Co₂La₂O₅ [C2/c] by MACE-MPA-0 (machine-learned potential) -> V/N 13.6 Å3/atom
N₂OZr₈(010) surface [C2/m], film 11.5 angstroms in thickness by r2SCAN meta-GGA -> DOS near E_F (about ±0.2 eV) 0.713 states/eV per atom
triiron tetraselenide [R-3], S_Se center (4-fold site), 1 in every 16 substituted by DFT (PBEsol) -> lattice parameter a 8.977 Å, lattice constant c 10.12 Å, average nearest-neighbor distance at the 4-coordinate dopant site 2.226 Å, atomic volume change ΔΩ/Ω_0 -0.986 %
CsAlSe2 [C2/c], (001) surface, 22.2 Å film by WC -> calculated electronic band gap 2.53 eV
As₂Mg₄P₂Pb [P4/mmm], Ge_As center (4-fold site), 1 in every 8 substituted by r²SCAN+rVV10 (remark: doubtful: it includes the strain energy of another functional's geometry) -> energy of substitution 0.15 eV
Co₅Cu₂Ta [I4/mmm] by DFT (PBEsol) (remark: doubtful: it relaxed to a cell whose proportions differ from the given one's by over 8%) -> magnetic moment per atom 0.58 μB per atom
CrNb₂Pt₉ [P4/mmm], V_Pt⁰ center (site 2 of 4), 24-atom cell, μ_i = μ_i(pure element) by PET-OMat-S (machine-learned potential) -> formation enthalpy 2.00 eV
AgPSe [Pnma] by PET-MAD-S 1.6 (machine-learned potential) -> incompressibility 49 GPa
ordered TiIn₀.₈Ga₀.₂ [P4/mmm] by SevenNet-0 (machine-learned potential) (remark: without LO-TO splitting) -> highest phonon wavenumber at q = 0 (without LO–TO splitting) 236 cm^-1
La₃PSe₂(010) surface [C2/m], film 12.7 angstroms in thickness by HSE06 hybrid DFT -> E_vac − E_F 2.49 eV
AgP₂ScSe₆, Bi_Se center in a sheet, 1 in every 18 substituted by r2SCAN meta-GGA (remark: doubtful) -> E_vac − E_F 5.18 eV
double perovskite Ba₂O₆SbY [Fm-3m], La_Y center, 1 in every 4 substituted by r2SCAN meta-GGA -> calculated max. energy gap near E_F 4.633 eV, calculated energy separation between the highest filled and lowest empty states 4.633 eV
C₄MoNTi₄ [R-3m], S_N center, 1 in every 4 substituted by BLYP (remark: doubtful: it includes the strain energy of another functional's geometry) -> energy of substitution 2.30 eV
vanadium digermanide(11-20) surface [P6₂22], film 4.0 angstroms in thickness by r²SCAN+D3(BJ)-ATM -> surface energy γ 1.43 J m⁻²
K₂MgSnTe₄(100) surface [I-42m], film 4.3 angstroms in thickness by HSE06 hybrid DFT -> CBM depth below vacuum 3.49 eV
Ag₄NbO₁₂Ta₃ [Im-3m] by SevenNet-l3i5 (machine-learned potential) -> G_H 81.04 GPa, E_Hill 215.0 GPa, highest Γ-point phonon frequency of the simulation cell 881.4 cm^-1, Poisson's ratio (Hill) 0.326, aggregate compressional wave velocity V_P 6.215 km/s, isotropic aggregate V_S 3.155 km/s
Cd₃Pb₃S₄Se₂ [Cm], In_Cd center (next to 4 S), 1 in every 9 substituted by vdW-DF-cx -> calculated energy separation between the highest filled and lowest empty states 0.000 eV
AsP₂Rb₂ [Fmmm], P_As⁰ center, 50-atom cell, μ_i = μ_i(pure element) by DFT (PBEsol) -> formation enthalpy -0.17 eV
Ca₃Co₄Ga₂(110) surface [C2/m], film 7.6 angstroms in thickness by r2SCAN meta-GGA -> magnetic moment per atom 0.57 μB per atom
Au₃KSn₃(100) surface [Pmmn], film 11.6 angstroms in thickness by PET-OMAD-S (machine-learned potential) -> surface energy γ 0.54 J m⁻²
GeLa₄Mg₃(110) surface [P4/mmm], film 11.1 angstroms in thickness by PET-MAD-S 1.6 (machine-learned potential) -> surface energy γ 0.85 J m⁻²
Rh₅Ru₇ [P3m1] by r2SCAN meta-GGA -> DOS near E_F (about ±0.4 eV) 1.005 states/eV per atom
Mg₂O₅Te [C2/c] by DFT (PBEsol) -> incompressibility 131 GPa
AuCa₃Ge₂In₃ [P31m], Hᵢ⁰ center, 27-atom cell, μ_i = μ_i(pure element) by r2SCAN meta-GGA -> formation enthalpy 0.51 eV
Co₆CuNi₃(010) surface [Amm2], film 12.3 angstroms in thickness by PBEsol+DMFT -> largest long-lived d-shell local moment in the paramagnetic state 1.668 μB, largest instantaneous d-shell magnetic moment 1.894 μB, quasiparticle mass enhancement 1/Z 3.088
PtRu₄ [P6₃/mmc], Au_Pt center, x_Au = 16.7% by HSE06 hybrid DFT -> DOS near E_F (about ±0.4 eV) 0.729 states/eV per atom
Al₄Cu₅(110) surface [I4/mmm], film 11.1 angstroms in thickness by r²SCAN+rVV10 -> DOS near E_F (about ±0.2 eV) 0.383 states/eV per atom
Nb₃Pt₂V₃(10-10) surface [R32], film 10.1 angstroms in thickness by HSE06 hybrid DFT (remark: doubtful: it includes the strain energy of another functional's geometry) -> surface energy γ 2.80 J m⁻²
Ru₃V [P6₃/mmc] by HISS -> calculated electronic band gap 0.00 eV
Ge₂PtS₂Te₂, 2D slab by r²SCAN+D3(BJ)-ATM -> CBM depth below vacuum 4.95 eV
Al₁₂Ti(001) surface [Im-3], film 11.4 angstroms in thickness by DFT (PBEsol) -> E_vac − E_F 4.22 eV
Ag₅Au [Pm] by DFT (PBEsol) -> lattice parameter a 2.876 Å, unit-cell edge length b 4.724 Å, lattice constant c 7.545 Å, density ρ 12.14 g/cm^3, mean nearest-neighbour distance 2.848 Å, mean interatomic distance between gold and its 12 nearest neighbouring atoms 2.877 Å